Calculations on a (011)-oriented Fe2GeO5 surface (P-1, triclinic) (O termination above O and Fe, from the bulk band edges) with r2SCAN+U yield an ionisation energy of 7.49 eV. With HSE06, we obtain for the (110) surface of AgCu2AsS4 (I-42m) (ending in AgAsS2 over S, from the bulk band edges) an ionisation energy of 6.25 eV.